grain-boundary Si in fcc Cu, S11 (113)[1-10] symmetric tilt boundary, one solute per 0.85 nm² of GB, occupying the most loosely packed Cu site; DFT-r2SCAN (remark: this method missed its lab check); solute segregation energy, referenced to a substitutional site in bulk Cu (negative values favour segregation) -0.02 eV